First-principles data

Pa4N6Te [I4/mmm] by r2SCAN => E_f -1.95 eV atom⁻¹
rhombohedral sodium indate (NaInO2) [R-3m] by r²SCAN+rVV10 => E_f -1.93 eV atom⁻¹
rhombohedral Ni13OsO14 (nickel osmium oxide) [R-3] by r²SCAN+U => E_f -1.06 eV atom⁻¹
triclinic MgHf15C8N8 [P1] by LDA => E_f -1.55 eV atom⁻¹
tetragonal V2Tc intermetallic [I4/mmm] by r2SCAN => E_f -0.39 eV atom⁻¹
orthorhombic WAlGe (tungsten aluminum germanide) [Fdd2] by r2SCAN => E_f -0.06 eV atom⁻¹
ZnHfTa2O8 [C2/c] by HSE06 => E_f -2.90 eV atom⁻¹
KLiWO4 [Cc] by r2SCAN => E_f -2.40 eV atom⁻¹
tetragonal Ca2Al6O11 (calcium aluminum oxide) [P4_2/mnm] by r2SCAN => E_f -3.29 eV atom⁻¹
tetragonal Sr3Ta5O15 (strontium tantalum oxide) [P4/mbm] by r2SCAN => E_f -3.25 eV atom⁻¹
rhombohedral La4PdCu2Si3HCl [R3m] by r2SCAN => E_f -1.01 eV atom⁻¹
LiNbO3-type ZnTiO3 [R3c] by r²SCAN+U => E_f -2.64 eV atom⁻¹ [measured: ZnTiO3 (R-3): formation enthalpy = -2.681 eV/atom (298 K)]
ZnB2O4 [I-4] by HSE06 => E_f -2.24 eV atom⁻¹
tetragonal LiMg2AlTe4 (lithium magnesium aluminum telluride) [I-4] by r2SCAN => E_f -0.95 eV atom⁻¹
hexagonal close-packed nickel by OFR2 => E_f 0.04 eV atom⁻¹
tetragonal KNaBa4As2O [I4/mcm] by r²SCAN+rVV10 => E_f -1.27 eV atom⁻¹